* magnesium aluminate spinel, bismuth substitutional on magnesium: HSE06 distance between Bi and its nearest neighbor O in the 0 charge state 2.12 Å, Bi dopant offset from the lattice site at q = 0 0.32 Å, distance between Bi and its nearest neighbor O in the -1 charge state 2.14 Å, Bi dopant offset from the lattice site at q = -1 0.45 Å